DFT results

monoclinic hafnium oxide, Hg substituting for Hf (Hg_Hf), net spin moment: 1 μB for charge +1, 0 μB for charge 0 by r2SCAN → mass-weighted displacement ΔQ between the charge states (+1/0) 6.07 amu^½ Å, largest displacement of an atom between the charge states (+1/0) 0.39 Å
bare NiSi(010), in the setting Pnma, whose b is the shortest axis, surface Si atom (bonded to 4 Ni and Si, and to Br of the adsorbate; 0.1 Å above the adsorbate-free surface's top heavy atom; one of 2 alike) beside reacted Br2 (split into 2 × Br (on Si)), coverage 0.89 per nm² by RPBE ΔSCF on r2SCAN+rVV10 geometries (remark: its lab check passed, but had no case like this; the thin slab distorts; the surface is metastable, as it has a lower form; other products may be lower) → core-level Si 2p3/2 binding energy (from the Fermi level, calibrated to one measured line) 99.82 eV, core-level Si 2p3/2 binding-energy shift (relative to the substrate's own line) 0.14 eV
5-layer stack of MoS2 in AbA BcB CaC AcA CbC stacking, stacking sequence read from the bottom up, capital letters denote anions by LDA (remark: not checked against measurements) → valence band maximum relative to the vacuum above -5.523 eV, conduction band minimum relative to the vacuum above -4.735 eV
clean C54-TiSi2(001), F atom (bonded to C; F-C 1.30 Å) of intact adsorbed hexafluorobutadiene, 0.64 nm⁻² coverage by r2SCAN ΔSCF on r2SCAN+rVV10 geometries (remark: its lab check passed, but had no case like this; the thin slab distorts; the surface is metastable, as it has a lower form; at best metastable, as a reacted form is lower; a charge-transfer final state, so the main line may lie higher) → core-level F 1s binding energy (from the Fermi level, calibrated to one measured line) 689.10 eV
Mo5Si3 (space group I4/mcm), stoichiometric crystal by PBEsol + transition-state theory with r2SCAN vibrations (remark: the same calculation in r2SCAN missed its lab check on diffusion in compounds; a lower path may exist) → Arrhenius activation energy at 300 °C of the net-transport (not tracer) diffusivity of Si (along c) 2.60 eV, log10 of the net-transport (not tracer) diffusivity of Si in cm²/s at 100 °C (along c) -36.4, log10 of the net-transport (not tracer) diffusivity of Si in cm²/s at 300 °C (along c) -24.3, log10 of the net-transport (not tracer) diffusivity of Si in cm²/s at 400 °C (along c) -20.9
reaction [CH3][N]1[SiH]2[N]([CH3])[C]12[CH3]* → cyclo[C(CH3)N(CH3)SiHN(CH3)]* on Ir(111) by harmonic transition-state theory on rev-vdW-DF2 (remark: this method missed its lab check on barriers; it probably has a faster way to split; further bonds break past the saddle) → log10 of the backward rate constant in s⁻¹ (300 °C) 5.0, log10 of the reaction probability per collision from the gas (300 °C) 0.0
silicon (space group Fd-3m), under equibiaxial tensile strain in the (100) plane, relaxed along the normal by PBEsol (remark: not checked against measurements) → ideal biaxial strength (first peak of the true stress) 13.1 GPa, engineering biaxial strain at the peak stress 14 %
monoclinic zirconia, vacancy–Ge defect pair (V_O–Ge_Zr), global-minimum configuration found for each charge state by DD-r2SCAN (remark: not checked against measurements) → relaxation volume (charge -1, Fermi level at the valence band top) 5.2 Å³, relaxation volume (charge -1, Fermi level at the conduction band bottom) 4.9 Å³
O vacancy near the Al2O3/cation-terminated In0.5Ga0.5As(001) interface, 5.8 Å into the amorphous Al2O3 from interface 2, the lower cation-terminated (001) face of In0.5Ga0.5As against Al2O3, at a site bonded to 3 Al by HSE06 (remark: one site in one model) → net spin moment (charge state 0) 0.00 μB, shortest distance across the vacancy, Al-Al (charge state 0) 2.69 Å
gas-phase reaction Hf(OiPr)4 → Hf(OH)(OiPr)3 + propene by ωB97M-V//PBE0-D3(BJ) (remark: not checked against measurements) → activation enthalpy at 298 K (one step) 267.3 kJ/mol, Gibbs energy of activation at 298 K and 1 bar (one step) 265 kJ/mol, Gibbs energy of activation at 500 K and 1 bar (one step) 263 kJ/mol, Gibbs energy of activation at 700 K and 1 bar (one step) 261 kJ/mol
gallium arsenide (space group F-43m), Zn_i at the As-terminated core of the 30° Shockley partial, Burgers vector 1/6⟨112⟩, line along ⟨110⟩, glide plane (111), core structure: glide set, with its core atoms paired along the line, one defect per 16.0 Å of line by r2SCAN → distance from Zn to its nearest atom (in the bulk, charge +2) 2.51 Å, Löwdin charge of Zn (in the bulk, charge +2) 1.40 e
TiO2 in the rutile structure, (110) film clamped to the lattice of IrO2, space group Cmm2, the ideal rutile cell's axes a ≤ b, single domain at 0 K and fixed strain by r2SCAN+rVV10 with PBEsol's Born charges and ε∞ (remark: this method missed its lab check; the cell is polar, so this may be a frozen ferroelectric's response; undoped rutile TiO2 comes out much too soft) → mean static permittivity 73.9, static permittivity normal to the film 94.8, static permittivity along a 86.0, static permittivity along b 86.0, static permittivity along c 49.5
amorphous multicomponent oxide with In, Ga and Zn cations in a mole ratio of 5:1:6, O atom (of those within 4 Å) whose 1s level changes most at an O vacancy holding one H (charge +1) by HSE06 ΔSCF on r2SCAN geometries (remark: not checked against measurements; a learned potential made the glass; some sites include a lasting rearrangement of the glass) → scatter (1σ) of the core-level O 1s binding-energy shift (over 12 sites) 0.35 eV
complexation reaction [Si(OH)4] + C7H6O3 ⇌ [Si(C7H5O3)(OH)3] + H2O in aqueous medium, ligand, in any protonation state: salicylate by PBE0-D3(BJ)/SMD//B3LYP-D4 with no outer waters (remark: not checked against measurements, and ωB97M-V/SMD's mean absolute error on binding constants is 8.1 log units) → log10 of the equilibrium constant at 25 °C -3.3
the gas-phase reaction CrO2F2 → CrO2F + F by r2SCAN-D4//PBE0-D3(BJ) → bond dissociation enthalpy at 298 K 464.1 kJ/mol
reaction MoHCp(CO)3(g) + 5 H2O2(g) → Mo(s) + 5 CO2(g) + 3 CO(g) + 8 H2(g) by RPBE//rev-vdW-DF2 (remark: this method missed its lab check, putting depositions too far uphill) → electronic reaction energy -11.40 eV, reaction free energy with each gas at 1 bar (200 °C) -18.84 eV, reaction free energy with each gas at 1 bar (300 °C) -20.06 eV, reaction free energy with each gas at 1 bar (400 °C) -21.29 eV
the gas-phase reaction Si(CH3)3(OC(CF3)(CHC(CF3)(O))) → Si(CH3)2(OC(CF3)(CHC(CF3)(O))) + CH3 by optB88-vdW//PBE0-D3(BJ) → reaction enthalpy at 298 K 144.8 kJ/mol
the gas-phase reaction SnH3(NMe2) → SnH2 + HNMe2 by transition-state theory on PBE0-D3(BJ) (remark: not checked against measurements) → log10 of the high-pressure rate constant in s⁻¹ (200 °C) -5.9, log10 of the high-pressure rate constant in s⁻¹ (300 °C) -2.6, log10 of the high-pressure rate constant in s⁻¹ (400 °C) -0.2
splitting of chemisorbed RuCl2(CO)3 into adsorbed RuCl(CO)3 and a chlorine adatom on Al-terminated RuAl(100) by r2SCAN+rVV10//rev-vdW-DF2 (remark: the same calculation in rev-vdW-DF2 missed its lab check; it probably has a faster way to split; no saddle, as the path falls straight to the products) → energy of the proposed path's top above the adsorbed reactant 0.25 eV, energy of the proposed path's top relative to the gas-phase reactant -4.32 eV
elementary step HI* + * → H* + I* on Ru(0001) with 5.9 I/nm² pre-adsorbed, slab area 1.02 × 10⁻¹⁴ cm² per cell by RPBE//rev-vdW-DF2 (remark: not checked against measurements) → reaction energy (each species adsorbed separately) -1.03 eV
amorphous multicomponent oxide with In, Ga and Zn cations in a mole ratio of 4:2:3, O atom (bonded to 1 In, 1 Ga and 1 Zn; 3.65 Å from the defect) at an O vacancy (charge 0; the missing O was bonded to 2 In and 2 Zn; nearest metals In at 1.7 Å, In at 2.2 Å, Zn at 2.2 Å, Zn at 2.6 Å and In at 3.4 Å) by LAK on r2SCAN geometries (remark: such values missed their lab check; a learned potential made the glass) → quadrupole coupling C_Q of ¹⁷O 3.71 MHz
W(110) (clean surface), MoOCl4 adsorbed on a full inhibitor layer of 3-hexyne (bound by hexyne → C6H9* + ½ H2; 3.4 per nm²), less one molecule per cell,, 1.48 nm² of surface per supercell by rev-vdW-DF2//r2SCAN+rVV10 (remark: not checked against measurements) → molecular adsorption energy (negative if bound) -2.80 eV
reaction MoOF4(g) + Si2H6(g) → MoO(SiH3)F3(g) + SiH3F(g) by r2SCAN-D4//ωB97X-D3(BJ) (remark: not checked against measurements) → reaction enthalpy at 298 K -9.1 kJ/mol
wurtzite AlN with 8.33% Sc on the cation sublattice, (0001) film, +1% biaxial strain, one Al44Sc4N48 SQS, single-domain by r2SCAN+rVV10 → clamped-ion piezoelectric constant e33 -0.41 C/m², internal-strain part of the piezoelectric constant e33 2.39 C/m², clamped-ion elastic constant C33 424 GPa